monoclinic La3Nd2Sn4 intermetallic in P21/c, monoclinic by r2SCAN+rVV10 -> formation energy -0.94 eV atom⁻¹
orthorhombic ZrTi2Ge (zirconium titanium germanide) in Cmcm, orthorhombic by r2SCAN+rVV10 -> formation energy -0.63 eV atom⁻¹
orthorhombic La3Nb8O24 (lanthanum niobium oxide) in Pmm2, orthorhombic by r²SCAN -> formation energy -3.15 eV atom⁻¹
triclinic C5H7ON3S·3H2O in P-1, triclinic by r2SCAN+rVV10 -> formation energy -0.53 eV atom⁻¹
InTe7S16 in R-3m by HSE06+D3 -> formation energy 0.08 eV atom⁻¹
Rb2Se3 in Cmc21 by r2SCAN+rVV10 -> formation energy -0.96 eV atom⁻¹
Ag2CdGeTe3Se in P1 by r2SCAN+rVV10 -> formation energy -0.21 eV atom⁻¹
hexagonal Mo5Ge3C in P63/mcm, hexagonal by r²SCAN -> formation energy -0.07 eV atom⁻¹
rhombohedral MgIn2Te4 (magnesium indium telluride) in R-3m, rhombohedral by rev-vdW-DF2 -> formation energy -0.44 eV atom⁻¹
monoclinic Ag2CdGeSe4 in Pc, monoclinic by r2SCAN+rVV10 -> formation energy -0.35 eV atom⁻¹
orthorhombic Hf3In5 intermetallic in Cmmm, orthorhombic by r²SCAN -> formation energy -0.20 eV atom⁻¹
orthorhombic La2P4O13 in C2221, orthorhombic by r²SCAN -> formation energy -2.89 eV atom⁻¹
hexagonal Hf3Ru3GeSb2 in P-62m, hexagonal by r²SCAN -> formation energy -0.57 eV atom⁻¹
tetragonal BaCa(O2)2 in P4/mmm, tetragonal by r²SCAN -> formation energy -1.96 eV atom⁻¹
monoclinic LaMo5O8 (lanthanum molybdenum oxide) in P21/c, monoclinic by HSE06 -> formation energy -2.07 eV atom⁻¹
Ba2Cu2HfS5 in C2/m by r²SCAN -> formation energy -1.66 eV atom⁻¹
monoclinic BaS2 (barium sulfide) in C2/c, monoclinic by r²SCAN -> formation energy -1.67 eV atom⁻¹
orthorhombic TiTe5 (titanium telluride) in Cmcm, orthorhombic by r2SCAN+D4 -> formation energy -0.41 eV atom⁻¹
tetragonal LaBiOS2 by HSE06+D3 -> formation energy -1.92 eV atom⁻¹
B2 GdZn by r²SCAN -> formation energy -0.35 eV atom⁻¹
Ca2AlGe2 in Immm by r²SCAN -> formation energy -0.55 eV atom⁻¹
orthorhombic Sc4Sb3S in Cmmm, orthorhombic by r2SCAN+rVV10 -> formation energy -1.33 eV atom⁻¹
tetragonal Hf5Si4 (hafnium silicide) in P41212, tetragonal by OFR2 -> formation energy -0.79 eV atom⁻¹
tetragonal Ni2Pd intermetallic in I41/amd, tetragonal by r²SCAN -> formation energy 0.03 eV atom⁻¹
tetragonal CaSiP2 in P41212, tetragonal by r²SCAN -> formation energy -0.81 eV atom⁻¹
trigonal CaRe2O8 (calcium rhenium oxide) in P-3m1, trigonal by r2SCAN+rVV10 -> formation energy -2.16 eV atom⁻¹
tetragonal Pb20O19 (lead oxide) in P-4, tetragonal, no spin by r²SCAN -> formation energy -1.18 eV atom⁻¹
orthorhombic HoBiS3 (holmium bismuth sulfide) in Pnma, orthorhombic by r2SCAN+rVV10 -> formation energy -1.44 eV atom⁻¹
orthorhombic SeF4 in P212121, orthorhombic by r2SCAN+rVV10 -> formation energy -1.83 eV atom⁻¹
monoclinic Ca2AgSbO6 in P21/c, monoclinic by r²SCAN -> formation energy -1.97 eV atom⁻¹
TiGe2 in P6222 by r²SCAN -> formation energy -0.38 eV atom⁻¹
orthorhombic Ru7IrO16 (ruthenium iridium oxide) in Immm, orthorhombic by r²SCAN -> formation energy -1.17 eV atom⁻¹